Relaxed structures from a DFT study of a Si vacancy near the interface of Si3N4 on Si(111)

They can include metastable forms and reference structures, such as a clean host or a free molecule. Learned potentials proposed many of the starting structures, and made any amorphous part.

A periodic cell (H25N83Si171, charge -2), relaxed in r2SCAN:
279
Lattice="11.5491 0 0 0 13.3358 0 -0.9832 0.6514 26.3475" pbc="T T T"
Si 1.599 3.403 0.505
Si 7.41 6.52 0.455
Si 11.129 6.701 0.476
Si 3.599 6.941 0.571
Si 5.263 3.615 0.72
Si 1.775 10.196 0.672
Si 5.679 10.214 0.723
Si 3.49 0.202 0.8
Si 11.22 0.329 0.758
Si 9.313 10.259 0.942
Si 9.331 3.396 1.011
Si 7.488 0.202 1.168
Si 1.629 5.705 1.186
Si 11.306 9.013 1.288
Si 7.47 8.868 1.4
Si 5.428 5.78 1.532
Si 3.676 9.119 1.471
Si 1.571 12.41 1.517
Si 3.472 2.402 1.591
Si 7.248 2.495 1.625
Si 9.307 5.68 1.594
Si 5.467 12.417 1.56
Si 11.316 2.433 1.735
Si 9.432 12.44 1.824
Si 1.66 5.718 3.674
Si 11.313 9.044 3.734
Si 7.443 9.008 3.805
Si 3.627 9.094 3.84
Si 3.547 2.418 3.932
Si 9.345 5.739 3.939
Si 5.502 5.78 3.898
Si 1.625 12.424 3.891
Si 5.482 12.433 3.904
Si 7.373 2.448 3.964
Si 11.298 2.413 4.046
Si 9.418 12.419 4.105
Si 1.685 7.934 4.538
Si 3.56 4.651 4.635
Si 9.396 7.975 4.628
Si 3.571 11.312 4.649
Si 7.42 11.269 4.615
Si 5.476 1.309 4.721
Si 7.409 4.655 4.722
Si 11.314 4.658 4.665
Si 5.521 7.986 4.68
Si 11.328 11.238 4.703
Si 1.665 1.285 4.761
Si 9.325 1.335 4.762
Si 1.69 7.95 6.932
Si -0.249 4.642 7.035
Si 3.589 4.632 7.021
Si 5.516 7.996 7.032
Si 9.38 7.97 6.995
Si -0.235 11.306 7.043
Si 3.591 11.343 7.006
Si 7.418 11.309 6.993
Si 1.678 1.31 7.109
Si 5.51 1.32 7.071
Si 9.338 1.319 7.111
Si 7.436 4.65 7.068
Si 1.695 10.182 7.723
Si 9.358 10.199 7.728
Si 3.6 6.845 7.777
Si -0.228 6.859 7.769
Si 7.437 6.876 7.793
Si 5.5 10.224 7.809
Si -0.261 0.211 7.853
Si 3.611 0.214 7.875
Si 1.666 3.544 7.865
Si 5.524 3.537 7.862
Si 9.36 3.536 7.867
Si 7.409 13.52 7.873
Si 1.7 10.231 10.047
Si 3.626 6.813 10.134
Si -0.221 6.854 10.122
Si 7.428 6.867 10.143
Si 9.359 10.205 10.055
Si -0.244 0.254 10.228
Si 3.639 0.264 10.238
Si 5.562 3.542 10.245
Si 9.351 3.513 10.246
Si 1.676 3.562 10.246
Si 5.498 10.229 10.173
Si 7.405 13.516 10.267
Si -0.23 9.109 10.722
Si 3.563 9.052 10.818
Si 7.447 9.095 10.85
Si 9.366 5.774 10.873
Si 1.715 12.447 10.892
Si 9.382 12.396 10.886
Si 1.703 5.791 11.014
Si -0.264 2.482 11.115
Si 3.626 2.496 11.056
Si 5.551 5.759 11.055
Si 5.47 12.407 11.116
Si 7.451 2.384 11.157
Si -0.215 9.054 13.008
Si 3.471 9.109 13.132
Si 9.378 5.828 13.19
Si 7.362 9.056 13.171
Si 9.386 12.306 13.206
Si 1.707 12.571 13.224
Si 3.597 2.919 13.411
Si 2.056 5.687 13.38
Si -0.317 2.592 13.545
Si 5.27 5.642 13.462
Si 5.369 12.432 13.54
Si 7.487 2.318 13.629
N 3.633 4.769 13.6
Si 9.382 8.074 13.867
Si -0.14 11.271 13.876
Si 1.71 1.543 14.031
Si 5.36 8.035 13.976
Si 7.405 11.265 14.014
Si 1.609 7.982 14.081
Si -0.136 5.054 14.181
Si 3.389 11.185 14.17
Si 9.552 1.04 14.279
Si 5.286 1.377 14.341
Si 7.551 4.657 14.303
H 7.598 11.065 15.487
N 9.704 8.226 15.594
N 5.358 8.654 15.603
N 0.166 11.209 15.628
N 1.931 1.502 15.749
H 7.186 2.036 15.785
N -0.513 5.864 15.811
N 1.073 8.411 15.801
N 3.013 10.469 15.812
N 9.87 13.577 15.859
N 8.068 4.801 16.006
H 9.412 9.124 15.97
N 4.8 1.21 16.092
H 6.099 8.278 16.191
Si 3.361 2.225 16.313
Si -0.399 7.605 16.301
Si 1.348 10.095 16.314
H 1.47 0.843 16.379
H -0.335 3.138 16.599
Si 9.713 5.002 16.586
Si 4.307 9.566 16.603
Si -0.568 12.385 16.654
N 7.218 2.182 16.796
N 10.256 3.378 16.825
Si 7.109 3.883 17.21
Si 3.969 4.225 17.203
Si 8.782 13.353 17.192
N 7.065 12.985 17.28
Si 5.968 1.122 17.376
N 5.581 4.473 17.398
H 3.234 7.626 17.468
H 8.189 7.858 17.524
H 1.973 5.414 17.606
H 3.524 12.425 17.579
N 5.234 10.55 17.665
N 9.686 11.894 17.662
N 0.658 13.043 17.738
N 3.66 8.498 17.771
N 3.16 2.772 17.935
N 2.924 5.435 17.962
N 10.854 8.136 18.046
N 1.008 10.385 18.023
Si 6.625 11.482 18.035
N 9.572 5.791 18.12
H 0.318 0.541 18.21
Si 9.637 2.709 18.263
N 9.404 1.031 18.434
Si 9.284 7.417 18.378
N 7.864 10.341 18.529
N 3.231 12.142 18.509
N 8.154 3.597 18.623
Si 1.564 11.924 18.711
H 10.159 5.382 18.84
N 5.144 1.415 19.02
Si 0.097 9.323 19.035
H 0.147 3.524 19.13
Si 9.257 11.201 19.132
Si 4.462 11.13 19.162
Si 4.44 8.353 19.274
N -0.607 2.909 19.409
N 6.134 8.096 19.355
H 7.346 1.058 19.543
Si 3.744 2.505 19.472
N 5.891 12.042 19.483
Si 3.069 5.529 19.685
Si 7.354 9.233 19.673
Si 8.706 0.656 19.939
H 1.617 1.75 19.944
N 8.483 7.752 19.982
N 10.355 10.143 20.004
N 3.698 7.08 20.088
Si 7.779 4.166 20.157
N 4.133 9.784 20.248
Si 5.589 13.562 20.172
N 4.056 4.128 20.25
N 6.582 5.396 20.252
N 8.603 12.315 20.307
N 1.189 8.974 20.353
N 1.515 11.949 20.447
N 2.43 1.929 20.529
N 1.518 6.072 20.501
Si 6.829 6.991 20.456
Si 2.208 7.649 20.805
H 9.091 7.85 20.803
N 9.266 4.516 20.931
Si 10.37 3.159 20.986
N 9.178 1.809 21.151
N 6.77 3.227 21.227
Si 5.493 4.394 21.211
N 7.207 9.917 21.209
N 4.375 12.954 21.275
Si 1.368 10.467 21.369
N 6.581 0.638 21.568
Si 2.776 12.492 21.631
Si 7.743 11.535 21.707
N 0.319 3.896 21.78
Si 10.219 10.092 21.782
Si 0.659 5.554 21.887
Si 7.615 1.952 21.972
Si 3.779 9.617 22.02
N 6.529 7.336 22.127
Si 2.07 1.919 22.236
N 2.754 8.215 22.35
N 2.754 10.903 22.33
Si 9.419 5.028 22.526
N 10.707 6.196 22.515
Si 6.611 8.957 22.541
N 0.156 10.429 22.516
N 9.123 11.158 22.595
Si 5.498 13.132 22.58
N 9.612 8.688 22.748
N 2.428 13.637 22.803
N 5.175 4.978 22.855
N 6.531 11.873 23.002
H 2.613 5.476 23.069
N 5.086 9.529 23.057
N 0.596 1.906 23.206
N 3.334 2.67 23.253
N 8.05 5.503 23.324
N 1.692 5.871 23.259
N 9.945 3.613 23.414
Si 6.449 6.101 23.387
Si 0.093 3.513 23.492
Si 10.487 7.468 23.647
N 7.816 1.898 23.668
Si 1.983 7.531 23.761
Si 8.909 9.912 23.789
Si 4.383 3.845 24.003
N 4.974 13.903 24.02
Si 3.303 1.057 24.055
N 0.436 8.201 24.112
N 7.292 9.519 24.074
Si 5.943 10.637 24.071
Si 0.202 9.941 24.181
Si 6.363 1.531 24.569
Si 9.119 2.673 24.603
Si 0.584 1.712 24.922
N 5.607 2.991 24.862
N 10.178 10.153 24.895
Si 8.345 5.71 25.014
H 3.918 7.922 24.971
H 2.042 11.17 24.992
N 6.716 6.456 25.144
N 9.678 6.883 25.124
N 0.63 3.494 25.165
H 6.28 3.667 25.222
N 2.955 7.664 25.166
H 4.969 12.248 25.222
H 3.3 5.523 25.322
N 1.13 10.835 25.274
H 10.133 11.062 25.338
N 2.164 0.998 25.403
N 10.345 1.474 25.366
N 3.859 4.682 25.39
N 5.05 11.241 25.371
N 8.527 4.04 25.602
H 7.687 13.352 25.628
H 8.142 11.292 25.845
N 7.073 0.781 25.877

A periodic cell (H25N83Si171, charge +1, net moment 1 μB), relaxed in r2SCAN:
279
Lattice="11.5491 0 0 0 13.3358 0 -0.9832 0.6514 26.3475" pbc="T T T"
Si 7.404 6.512 0.439
Si 1.597 3.393 0.496
Si 11.118 6.692 0.473
Si 3.598 6.95 0.588
Si 3.481 0.194 0.743
Si 11.202 0.316 0.733
Si 5.26 3.617 0.674
Si 1.77 10.197 0.668
Si 5.672 10.219 0.719
Si 9.303 10.252 0.923
Si 9.339 3.386 0.98
Si 7.466 0.199 1.145
Si 1.625 5.703 1.179
Si 11.301 9.015 1.27
Si 7.46 8.867 1.386
Si 5.425 5.772 1.524
Si 3.669 9.13 1.484
Si 1.564 12.415 1.494
Si 3.479 2.391 1.553
Si 7.246 2.496 1.597
Si 9.299 5.668 1.582
Si 5.447 12.418 1.551
Si 11.314 2.419 1.72
Si 9.409 12.436 1.803
Si 1.661 5.727 3.668
Si 11.318 9.052 3.721
Si 7.44 9.013 3.792
Si 3.549 2.418 3.905
Si 7.371 2.453 3.945
Si 9.34 5.74 3.928
Si 5.502 5.78 3.89
Si 3.626 9.114 3.851
Si 1.625 12.435 3.874
Si 5.471 12.443 3.897
Si 11.298 2.413 4.032
Si 9.413 12.424 4.085
Si 1.685 7.946 4.54
Si 3.555 4.65 4.628
Si 9.393 7.983 4.611
Si 7.41 11.281 4.608
Si 5.469 1.318 4.72
Si 7.404 4.659 4.723
Si 11.309 4.663 4.658
Si 5.513 7.992 4.678
Si 11.322 11.249 4.694
Si 3.56 11.339 4.676
Si 1.665 1.293 4.758
Si 9.318 1.34 4.752
Si 1.696 7.963 6.934
Si 3.581 4.642 7.019
Si -0.255 4.653 7.031
Si 5.509 8.008 7.03
Si 9.385 7.987 6.973
Si -0.239 11.318 7.037
Si 7.407 11.319 6.986
Si 3.584 11.388 7.046
Si 1.673 1.324 7.111
Si 5.497 1.333 7.077
Si 9.329 1.327 7.103
Si 7.432 4.663 7.071
Si 1.688 10.199 7.737
Si 9.348 10.215 7.723
Si -0.231 6.875 7.756
Si 3.601 6.852 7.796
Si 7.442 6.901 7.774
Si 5.487 10.24 7.816
Si -0.271 0.225 7.859
Si 7.397 0.196 7.875
Si 5.516 3.55 7.867
Si 9.353 3.544 7.87
Si 1.656 3.553 7.869
Si 3.596 0.271 7.953
Si -0.221 6.887 10.104
Si 7.453 6.922 10.112
Si 1.699 10.248 10.059
Si 9.35 10.231 10.052
Si -0.261 0.265 10.236
Si 9.344 3.527 10.248
Si 3.639 6.825 10.163
Si 5.481 10.258 10.178
Si 1.65 3.592 10.252
Si 5.557 3.578 10.251
Si 7.39 13.53 10.27
Si 3.615 0.382 10.352
Si -0.246 9.136 10.731
Si 3.559 9.063 10.834
Si 9.369 5.797 10.854
Si 7.438 9.137 10.864
Si 9.362 12.411 10.895
Si 1.703 12.473 10.906
Si 1.68 5.812 11.009
Si 5.613 5.795 11.038
Si -0.277 2.494 11.13
Si 5.439 12.445 11.123
Si 7.435 2.394 11.156
Si 3.6 2.696 11.222
Si -0.25 8.976 13.014
Si 3.478 9.022 13.146
Si 9.37 5.815 13.171
Si 7.351 9.076 13.189
Si 9.356 12.271 13.214
Si 1.623 12.399 13.231
Si 3.784 3.937 13.436
Si 1.869 5.601 13.393
Si 5.596 5.598 13.451
Si 5.296 12.437 13.531
Si 7.484 2.287 13.632
Si -0.332 2.571 13.569
Si 9.349 8.044 13.888
Si -0.214 11.154 13.896
Si 5.395 7.991 13.994
Si 7.351 11.289 14.028
Si 1.536 1.262 14.085
Si 1.59 7.935 14.09
Si -0.235 5.019 14.181
Si 3.373 11.105 14.176
Si 9.551 0.992 14.295
Si 7.687 4.609 14.294
Si 5.317 1.347 14.479
N 4.112 2.694 14.65
H 7.541 11.09 15.499
N 9.701 8.198 15.604
N 5.351 8.58 15.629
N 0.161 11.15 15.631
N 1.976 1.42 15.764
H 7.194 2.042 15.814
N -0.497 5.84 15.813
N 1.076 8.368 15.804
N 3.016 10.422 15.819
N 9.889 13.54 15.869
N 8.178 4.735 15.994
H 9.39 9.083 15.996
N 4.839 0.878 16.171
Si 3.515 2.014 16.151
H 6.074 8.189 16.23
Si -0.401 7.583 16.311
Si 1.355 10.05 16.323
H 1.499 0.847 16.469
Si 9.786 4.965 16.634
Si 4.315 9.529 16.618
H -0.248 3.099 16.656
Si -0.541 12.341 16.652
N 7.098 2.222 16.812
N 10.355 3.355 16.908
Si 7.203 3.902 17.214
Si 8.838 13.297 17.22
N 7.131 12.957 17.308
Si 6.007 1.029 17.409
N 5.761 4.717 17.375
H 2.104 5.359 17.5
H 3.205 7.632 17.51
H 8.187 7.818 17.529
H 3.533 12.403 17.559
N 3.435 2.898 17.658
N 5.244 10.529 17.663
N 9.729 11.856 17.684
N 0.673 13.031 17.727
Si 4.252 4.416 17.791
N 3.654 8.493 17.804
N 2.95 5.517 18.032
N 10.853 8.126 18.05
N 1.015 10.358 18.025
Si 6.642 11.453 18.033
N 9.606 5.775 18.148
H 0.244 0.461 18.247
Si 9.708 2.677 18.325
N 9.419 1.007 18.448
Si 9.287 7.4 18.388
N 7.875 10.32 18.531
N 3.234 12.132 18.492
N 8.214 3.575 18.626
Si 1.571 11.897 18.698
H 10.144 5.367 18.906
N 5.108 1.375 19.004
Si 0.091 9.313 19.043
Si 9.263 11.178 19.149
Si 4.464 11.126 19.155
Si 3.726 2.443 19.323
H 0.164 3.486 19.268
Si 4.433 8.366 19.309
N 6.125 8.092 19.368
H 7.335 1.043 19.52
N -0.574 2.839 19.515
N 5.894 12.038 19.461
Si 2.977 5.613 19.744
Si 7.35 9.226 19.68
Si 8.691 0.634 19.945
H 1.603 1.64 19.859
N 4.111 4.16 20.006
N 8.482 7.745 19.989
N 10.351 10.122 20.019
Si 7.821 4.157 20.15
N 6.621 5.393 20.233
N 3.681 7.109 20.151
Si 5.569 13.537 20.173
N 4.127 9.802 20.265
N 8.594 12.298 20.312
N 2.397 2.006 20.385
N 1.178 8.989 20.37
N 1.5 11.946 20.428
Si 6.838 6.992 20.457
N 1.488 6.109 20.556
H 9.087 7.85 20.811
N 9.297 4.505 20.931
Si 2.191 7.696 20.861
Si 10.361 3.11 21.085
Si 5.522 4.389 21.149
N 9.146 1.78 21.164
N 6.772 3.213 21.181
N 7.196 9.912 21.214
N 4.364 12.91 21.253
Si 1.349 10.482 21.381
N 6.548 0.633 21.553
Si 2.753 12.499 21.599
Si 7.74 11.522 21.717
N 0.397 3.891 21.817
Si 10.211 10.077 21.795
Si 7.585 1.934 21.96
Si 0.666 5.563 21.952
Si 3.767 9.655 22.039
N 6.514 7.334 22.124
Si 2.009 2.003 22.15
N 2.731 10.937 22.342
N 2.733 8.263 22.391
Si 9.408 5.032 22.519
Si 6.594 8.956 22.547
N 0.143 10.429 22.528
N 10.706 6.178 22.554
N 9.116 11.146 22.604
Si 5.475 13.115 22.566
N 2.396 13.715 22.682
N 5.149 4.968 22.783
N 9.604 8.675 22.761
N 6.529 11.881 23.008
H 2.626 5.519 23.117
N 5.076 9.543 23.067
N 0.553 1.891 23.18
N 3.288 2.717 23.183
N 9.934 3.566 23.341
N 8.031 5.488 23.307
N 1.703 5.909 23.303
Si 6.43 6.092 23.363
Si 0.088 3.502 23.507
N 7.776 1.897 23.654
Si 10.477 7.467 23.669
Si 1.976 7.567 23.8
Si 8.899 9.903 23.799
Si 3.258 1.089 23.969
Si 4.352 3.86 23.956
N 4.922 13.915 23.975
N 0.417 8.208 24.144
N 7.28 9.513 24.082
Si 5.942 10.644 24.079
Si 0.188 9.949 24.192
Si 6.316 1.528 24.544
Si 9.098 2.649 24.566
N 5.562 2.993 24.824
Si 0.553 1.677 24.889
N 10.165 10.162 24.91
Si 8.327 5.698 24.997
H 3.906 8.009 24.993
H 2.037 11.177 24.986
N 6.695 6.434 25.128
N 9.655 6.873 25.131
N 0.609 3.47 25.163
H 6.233 3.669 25.188
N 2.959 7.701 25.192
H 4.924 12.252 25.209
N 2.147 0.984 25.342
N 10.318 1.454 25.34
N 3.855 4.709 25.35
H 3.318 5.566 25.295
N 1.128 10.84 25.276
H 10.114 11.089 25.313
N 5.043 11.251 25.373
N 8.541 4.028 25.57
H 7.632 13.337 25.592
N 7.022 0.767 25.849
H 8.133 11.294 25.83

A periodic cell (H25N83Si171, charge +2), relaxed in r2SCAN:
279
Lattice="11.5491 0 0 0 13.3358 0 -0.9832 0.6514 26.3475" pbc="T T T"
Si 7.401 6.513 0.431
Si 1.597 3.396 0.494
Si 11.115 6.696 0.469
Si 3.597 6.953 0.59
Si 3.479 0.196 0.748
Si 11.198 0.318 0.734
Si 5.262 3.621 0.669
Si 1.768 10.198 0.67
Si 5.67 10.221 0.717
Si 9.302 10.256 0.923
Si 9.343 3.387 0.971
Si 7.466 0.203 1.146
Si 1.623 5.708 1.173
Si 11.299 9.019 1.269
Si 7.459 8.869 1.38
Si 3.481 2.396 1.547
Si 5.426 5.775 1.519
Si 3.669 9.133 1.483
Si 1.561 12.416 1.493
Si 5.447 12.421 1.548
Si 7.25 2.501 1.591
Si 9.297 5.67 1.573
Si 11.315 2.422 1.716
Si 9.409 12.439 1.805
Si 1.662 5.736 3.661
Si 11.318 9.059 3.723
Si 7.442 9.021 3.785
Si 3.63 9.12 3.849
Si 3.556 2.426 3.899
Si 7.38 2.462 3.939
Si 9.341 5.749 3.917
Si 5.509 5.786 3.884
Si 1.627 12.439 3.871
Si 5.476 12.449 3.892
Si 11.302 2.421 4.028
Si 9.418 12.431 4.087
Si 1.688 7.955 4.537
Si 3.56 4.66 4.613
Si 11.31 4.673 4.644
Si 9.391 7.99 4.608
Si 7.415 11.287 4.603
Si 1.671 1.299 4.746
Si 5.478 1.326 4.707
Si 7.413 4.666 4.717
Si 5.519 7.998 4.672
Si 3.566 11.345 4.668
Si 11.327 11.256 4.694
Si 9.325 1.348 4.75
Si 1.7 7.976 6.931
Si -0.255 4.669 7.014
Si 3.588 4.656 6.998
Si 5.516 8.016 7.024
Si 9.381 7.997 6.971
Si -0.231 11.327 7.039
Si 7.415 11.327 6.981
Si 3.594 11.394 7.036
Si 1.682 1.331 7.096
Si 5.514 1.343 7.062
Si 9.342 1.336 7.103
Si 7.449 4.673 7.066
Si -0.232 6.891 7.744
Si 1.698 10.213 7.735
Si 9.354 10.225 7.722
Si 1.658 3.568 7.827
Si 5.525 3.564 7.837
Si 3.607 6.862 7.785
Si 7.44 6.906 7.782
Si 5.497 10.246 7.808
Si -0.256 0.235 7.858
Si 7.408 0.204 7.868
Si 3.612 0.281 7.927
Si 9.368 3.551 7.874
Si -0.232 6.909 10.088
Si 7.445 6.923 10.128
Si 9.357 10.243 10.051
Si 1.714 10.258 10.059
Si -0.239 0.278 10.238
Si 1.646 3.618 10.198
Si 5.582 3.597 10.214
Si 3.641 6.834 10.151
Si 5.493 10.258 10.17
Si 3.634 0.378 10.322
Si 9.368 3.537 10.259
Si 7.407 13.539 10.264
Si -0.236 9.155 10.728
Si 3.57 9.067 10.832
Si 9.372 5.809 10.858
Si 7.448 9.142 10.867
Si 9.382 12.425 10.893
Si 1.727 12.487 10.904
Si 1.669 5.833 10.969
Si 7.442 2.408 11.136
Si -0.237 2.506 11.137
Si 3.61 2.715 11.118
Si 5.596 5.79 11.057
Si 5.459 12.445 11.11
Si -0.211 9.053 13.013
Si 3.493 9.003 13.143
Si 9.38 5.844 13.173
Si 7.362 9.057 13.191
Si 9.399 12.294 13.21
Si 1.757 12.496 13.238
Si 3.669 3.887 13.342
Si 1.836 5.634 13.345
Si 5.566 5.539 13.49
Si 5.336 12.356 13.521
Si 7.457 2.33 13.601
Si -0.189 2.596 13.593
Si 9.386 8.085 13.89
Si -0.133 11.256 13.905
Si 5.394 7.966 14.015
Si 7.412 11.27 14.04
Si 1.595 7.958 14.09
Si 1.81 1.385 14.227
Si -0.235 5.035 14.192
Si 3.403 11.073 14.18
Si 9.605 1 14.311
Si 7.693 4.632 14.303
Si 5.204 1.247 14.416
N 3.565 2.356 14.434
H 7.582 11.084 15.513
N 9.713 8.212 15.608
N 5.365 8.585 15.636
N 0.193 11.186 15.643
H 7.166 2.017 15.783
N -0.487 5.843 15.825
N 1.079 8.377 15.805
N 3.025 10.418 15.822
N 1.913 1.272 15.942
N 9.896 13.54 15.88
N 8.195 4.725 15.996
H 9.394 9.087 16.014
N 4.856 1.017 16.153
H 6.108 8.221 16.232
Si 3.417 1.949 16.258
Si -0.396 7.589 16.322
Si 1.363 10.055 16.335
H 1.382 0.702 16.615
Si 4.318 9.52 16.628
H -0.218 3.111 16.704
Si 9.801 4.959 16.65
Si -0.56 12.329 16.683
N 7.185 2.171 16.791
N 10.373 3.35 16.926
Si 7.225 3.861 17.199
Si 8.818 13.306 17.218
N 5.742 4.599 17.31
N 7.107 12.947 17.298
Si 6.033 1.045 17.415
H 2.148 5.417 17.448
H 3.213 7.62 17.513
H 8.194 7.81 17.526
H 3.494 12.334 17.534
N 3.376 2.897 17.692
N 5.232 10.53 17.668
N 9.689 11.843 17.674
N 3.649 8.487 17.808
N 0.615 13.014 17.8
Si 4.262 4.392 17.868
N 2.969 5.52 18.029
N 1.011 10.35 18.032
Si 6.63 11.445 18.041
N 10.854 8.119 18.055
N 9.604 5.767 18.161
Si 9.717 2.661 18.338
H 0.155 13.741 18.348
Si 9.286 7.393 18.396
N 9.423 0.99 18.459
N 7.86 10.309 18.533
N 3.216 12.126 18.489
N 8.215 3.552 18.622
Si 1.556 11.886 18.727
H 10.114 5.353 18.935
N 5.099 1.372 18.993
Si 0.086 9.307 19.052
Si 4.45 11.126 19.163
Si 9.246 11.168 19.151
Si 3.701 2.417 19.339
H 0.129 3.518 19.298
Si 4.426 8.365 19.316
N 6.116 8.083 19.368
H 7.328 1.03 19.508
N -0.572 2.826 19.535
N 5.883 12.036 19.465
Si 2.954 5.629 19.734
Si 7.339 9.218 19.684
H 1.529 1.82 19.858
Si 8.683 0.623 19.952
N 4.123 4.164 19.952
N 8.477 7.74 19.99
N 10.343 10.12 20.017
Si 7.822 4.149 20.142
N 6.619 5.386 20.209
N 3.67 7.111 20.157
Si 5.563 13.535 20.172
N 4.12 9.8 20.27
N 8.578 12.288 20.312
N 2.377 1.998 20.399
N 1.17 8.986 20.378
N 1.496 11.936 20.447
Si 6.834 6.985 20.456
N 1.475 6.109 20.555
H 9.078 7.849 20.815
N 9.296 4.5 20.925
Si 2.182 7.696 20.872
Si 10.351 3.097 21.112
Si 5.527 4.388 21.138
N 9.133 1.768 21.166
N 6.769 3.209 21.172
N 7.189 9.902 21.217
N 4.351 12.918 21.248
Si 1.349 10.474 21.398
N 6.537 0.635 21.549
Si 2.746 12.496 21.612
Si 7.732 11.51 21.72
N 0.402 3.887 21.821
Si 10.206 10.075 21.798
Si 7.575 1.931 21.961
Si 0.662 5.559 21.957
Si 3.764 9.651 22.049
N 6.509 7.324 22.12
Si 2 1.992 22.164
N 2.726 8.263 22.398
N 2.733 10.934 22.356
Si 9.402 5.03 22.513
N 0.136 10.427 22.536
N 10.701 6.172 22.554
Si 6.59 8.944 22.552
N 9.11 11.141 22.605
Si 5.466 13.114 22.565
N 2.393 13.708 22.697
N 5.142 4.96 22.769
N 9.599 8.671 22.759
N 6.517 11.875 23
H 2.624 5.518 23.121
N 5.073 9.53 23.072
N 0.544 1.884 23.183
N 3.283 2.711 23.186
N 9.929 3.548 23.315
N 8.025 5.48 23.302
N 1.701 5.909 23.304
Si 6.424 6.083 23.361
Si 0.087 3.499 23.508
N 7.769 1.893 23.651
Si 10.472 7.464 23.669
Si 1.97 7.565 23.808
Si 8.895 9.898 23.801
Si 3.256 1.085 23.98
Si 4.347 3.856 23.953
N 4.921 13.912 23.977
N 0.411 8.205 24.147
N 7.277 9.509 24.083
Si 5.938 10.639 24.079
Si 0.182 9.946 24.2
Si 6.313 1.526 24.547
Si 9.096 2.641 24.56
N 5.559 2.992 24.821
Si 0.546 1.673 24.893
N 10.158 10.157 24.913
Si 8.324 5.695 24.992
H 3.901 8.019 24.992
H 2.032 11.176 24.986
N 6.691 6.428 25.122
N 9.649 6.873 25.128
N 0.6 3.469 25.162
H 6.228 3.668 25.187
N 2.957 7.702 25.195
H 4.921 12.251 25.206
N 2.142 0.986 25.349
N 10.312 1.45 25.339
N 3.858 4.714 25.343
H 3.325 5.574 25.289
N 1.123 10.838 25.279
H 10.106 11.087 25.314
N 5.04 11.25 25.371
N 8.549 4.026 25.56
H 7.633 13.338 25.594
H 8.133 11.3 25.831
N 7.024 0.77 25.851
